Calculated properties

With PBE+D3(BJ), we obtain for an isolated sheet of rhombohedral WS₂ (5-layer slab) a cleavage energy of 0.58 J/m².

With PBE+D3(BJ), we obtain for a sheet of Mo2SSe3 [P2/m] (2 layers) a cleavage energy of 0.56 J/m².

With r2SCAN+D3(BJ), we obtain for an isolated sheet of monoclinic HfZrS₄ [C2/m] (2-layer slab) a cleavage energy of 0.35 J/m².

With DFT (LDA), we obtain for a sheet of epsilon-GaTe [P-6m2] (1 layer) a cleavage energy of 0.16 J/m².

With PBE+D3(BJ), we obtain for a sheet of Ga2TeSe [P3m1] (3 layers) a cleavage energy of 0.32 J/m².

With PBE+D3(BJ), we obtain for an isolated sheet of monoclinic TiSnS₂Se₂ [P2/m] (2-layer slab) a cleavage energy of 0.42 J/m².

Calculations on an isolated sheet of rhombohedral Bi₂Te₂S [R3m] (1-layer) with PBE+D3(BJ) yield a cleavage energy of 0.46 J/m².

With DFT (LDA), we obtain for a sheet of WSSe [P-3m1] (2 layers) a cleavage energy of 0.21 J/m².

Calculations on an isolated sheet of tetragonal Ge₂CO₂ [I-4m2] (1-layer) with PBE+D3(BJ) yield a cleavage energy of 0.37 J/m².

With MACE-MPA-0+D3(BJ) (machine-learned potential), we obtain for an isolated sheet of trigonal InGaSeTe [P3m1] (3-layer slab) a cleavage energy of 0.42 J/m².

With PBE+D3(BJ), we obtain for a sheet of Hf4Se4Te3S [P3m1] (2 layers) a cleavage energy of 0.44 J/m².

With rev-vdW-DF2, we obtain for a sheet of alpha-GeSe [Pnma] (3 layers) a cleavage energy of 0.50 J/m².